Simulation summary

- BeO (space group P63mc, No. 186), cleavage along the (10-10) plane, wurtzite structure, cut between atomic planes 1.56 Å apart, with Be and O outermost on both sides: r²SCAN surface broken bond density Db 17.0 per nm², P-wave modulus perpendicular to the plane 454 GPa
- tetragonal P42/nmc ZrO2 with Sc and Mo substituting 12.5% and 6.25% of the cations, respectively, stress-free, one quasi-random Zr26Sc4Mo2O64 cell: r2SCAN+rVV10 (remark: not checked against measurements) average ion-clamped dielectric constant ε∞ 5.16
- amorphous Ga-Zn oxide (Ga:Zn = 1:5), Zn atom (neighbours O at 1.87, 1.91, 1.95 and 2.31 Å; nearest metal Zn at 2.59 Å; 4.52 Å from the defect) at an O vacancy holding one H (charge 0; as H on metal; the missing O was bonded to 5 Zn; nearest metals Zn at 2.0 Å, Zn at 2.2 Å, Zn at 2.2 Å, Zn at 2.4 Å and Zn at 2.5 Å): HSE06 on r2SCAN geometries (remark: a learned potential made the glass; it may ionize in a larger cell; this form is never the stable one in HSE06) s contribution to the local spin moment in the PAW sphere 0.004 electrons, p spin population ρp inside the atom's PAW sphere 0.003 electrons, nd↑ − nd↓ in the atom's PAW sphere 0.001 electrons
- amorphous HfO2 bearing 6.7 fluorine atoms per square nanometer, surface Hf atom (bonded to 5 O and F, and to N of the adsorbate; 3.3 Å below the adsorbate-free surface's top heavy atom) beside intact adsorbed HfCp(NMe2)3, coverage 0.84 per nm²: HSE06 ΔSCF on r2SCAN+rVV10 geometries (remark: its lab check passed, but had no case like this; one small patch, and a learned potential made the glass; the surface is metastable, as it has a lower form; less sure for a transition metal in a compound) Hf 4f7/2 binding energy shift relative to the substrate peak 0.38 eV
- monolayer H-MoTe2 on a polar monolayer of α-In2Se3, 2×2 on √3×√3 cells, rotated by 30°, the polar layer strained to fit, the polar layer's dipole towards H-MoTe2, which lies on its fourfold side: optB86b-vdW (remark: not checked against measurements) step in the planar-averaged electrostatic potential, upper vacuum minus lower 1.246 V
- a-SnO2, one He atom, at one cell's bottleneck, in a ring of 4 Sn and 4 O atoms, centred 1.56 Å from the nearest atom of the undisturbed glass, closest contacts He to O 1.96 Å and He to O 2.04 Å: r2SCAN+rVV10 (remark: a learned potential made the glass) jump length across the barrier 6.9 Å, max. net displacement of a matrix atom in the diffusion jump 0.2 Å, migration energy Em for that individual jump from its shallower side, computed with coarser settings 1.24 eV, saddle-point energy of that single hop relative to its lower-energy endpoint (lower-precision settings) 1.28 eV
- an intermediate of the gas-phase ligand exchange Hf(CH3)2Cl2 + Al(CH3)3 → Hf(CH3)3Cl + Al(CH3)2Cl, singlet, with both the old and the new bonds, off the path: ωB97X-D3(BJ) molar entropy at 298 K and 1 bar referenced to the isolated reactants -186.5 J/(mol K), length of the additional Hf-Al bond between the two reactants 2.82 Å, Mayer bond index of the additional Hf–Al bond joining the two reactants 0.16, length of the additional Hf-C bond between the two reactants 2.77 Å, Mayer bond index of the additional Hf–C bond joining the two reactants 0.23, q_Hirshfeld (first reactant fragment) -0.08 e
- amorphous In-Ga-Zn oxide (In:Ga:Zn = 1:1:2), In atom (neighbours O at 2.06, 2.12, 2.14 and 2.37 Å; nearest metal Zn at 2.80 Å; 1.93 Å from the defect) with the most spin in its sphere at an O vacancy with one H 3.1 Å away (charge 0; as H on metal; the missing O was bonded to 2 Ga and 1 Zn; the metals nearest to the vacant site are In at 1.9 Å, Zn at 2.2 Å, Ga at 2.7 Å, In at 3.0 Å and Ga at 3.1 Å): HSE06 on r2SCAN geometries (remark: a learned potential made the glass; it may ionize in a larger cell; this form is never the stable one in HSE06) s contribution to the local spin moment in the PAW sphere 0.153 electrons, p spin population ρp inside the atom's PAW sphere 0.076 electrons, nd↑ − nd↓ in the atom's PAW sphere 0.010 electrons
- amorphous oxide with a metal composition of In:Ga:Zn = 3:1:2, In atom (with a share of the trapped electrons; neighbours O at 2.08, 2.12, 2.19, 2.20 and 2.34 Å; nearest metal Ga at 3.07 Å; 2.19 Å from the defect) at an O vacancy with one H 4.4 Å away (charge -1; as H on metal; the missing O was bonded to 3 In; the metals nearest to the vacant site are In at 1.5 Å, In at 2.2 Å, Ga at 2.5 Å, In at 2.7 Å and In at 3.5 Å): LAK ΔSCF on r2SCAN geometries (remark: not checked against measurements; a learned potential made the glass; it may ionize in a larger cell; metals trap two of the electrons, and in HSE06 such forms are almost never as stable as charge +1; includes a lasting rearrangement of the glass; without the cell's charged background, about 0.2 eV higher per unit of positive charge) In 3d core-level binding energy shift relative to the In average in the defect-free film -0.23 eV
- tetragonal-phase (P4mm) PbTiO3 (001) capacitor with a SrO-ended SrRuO3(001) lower electrode and an Au(001) upper electrode, shorted, 17 cation planes thick, ending in TiO2, cubic perovskite SrRuO3 and fcc Au strained to fit the film, abrupt single-domain model, polarized away from the top interface, reached by spontaneous reversal from the opposite polarity, planes counted from the interface that the polarization points away from: r2SCAN+rVV10 (remark: not checked against measurements; the top electrode is strained by up to 5.7%) out-of-plane polar offset Δz(cation–anion) at cation plane 13 0.23 Å, out-of-plane polar offset Δz(cation–anion) at cation plane 14 0.28 Å, out-of-plane polar offset Δz(cation–anion) at cation plane 15 0.22 Å, out-of-plane polar offset Δz(cation–anion) at cation plane 16 0.28 Å, out-of-plane polar offset Δz(cation–anion) at cation plane 17 0.18 Å
- isolated Mo adatom on a 1T-HfSe2 monolayer: r2SCAN+rVV10 (remark: this method missed its lab check on metal adatoms) adsorption energy referenced to the isolated gas-phase atom (negative if bound) -2.761 eV
- WC (space group P-6m2, No. 187), boron hopping between interstitial positions, on the way B takes a site of C and pushes that atom out, in the fastest direction, within the (001) plane, under 1 bar each of B2H6 and H2, as if the solution stayed dilute and no compound formed: r2SCAN + harmonic transition-state theory (remark: not checked against measurements; a lower path may have been missed) log10 P (permeability in atoms/m/s, T = 100 °C) -43.9